Calculated properties

Within DFT-HSE06, RhAs2 (rhodium diarsenide) in No. 14 is found to have a calculated band-gap energy of 0.7 eV. When it is measured, the optical gap is 1.15 eV (powder, 298 K, diffuse reflectance).

Within HSEsol, AgMg2AlS4 in No. 31 is found to have a calculated band-gap energy of 3.7 eV.

Within DFT-HSE06, Cs3PS4 in No. 217 is found to have a calculated band-gap energy of 3.8 eV.

Hf2CS MAX phase was studied in DFT-r2SCAN, where its calculated band-gap energy equals 0.0 eV.

Within r2SCAN+U, Sr2CeZrO6 in No. 14 is found to have a calculated band-gap energy of 2.8 eV.

Within DFT-HSE06, Ag3BO3 (silver(I) orthoborate) in No. 155 is found to have a calculated band-gap energy of 0.0 eV.

Within DFT-r2SCAN, Ni2Sb3Te in No. 148 is found to have a calculated band-gap energy of 0.0 eV.

ZrSe2S in No. 11 was studied in DFT-HSE06, where its calculated band-gap energy equals 1.3 eV.